Q: What does MACE-MPA-0 (machine-learned potential) give for SnGeO4 [F-43m, cubic]?
A: The volume is 25.5 A^3/atom.

Q: What does PBEsol give for wurtzite zinc monoxide (remark: doubtful)?
A: The static dielectric constant ε0 is 10.7.
Experimentally, ZnO (P63mc) has a static permittivity of 8.5 (300 K).

Q: What does SevenNet-l3i5 (machine-learned potential) give for GaTlSSe [R3m, rhombohedral]?
A: The second-order elastic constant C11 is 44.43 GPa, the second-order elastic constant C12 is 69.88 GPa, the second-order elastic constant C13 is 26.98 GPa, the second-order elastic constant C33 is 56.71 GPa and the second-order elastic constant C44 is 13.61 GPa.

Q: What does PBE+U give for Fe2SrSiO6 [C2, monoclinic]?
A: The largest on-site spin moment is 4.310 μB.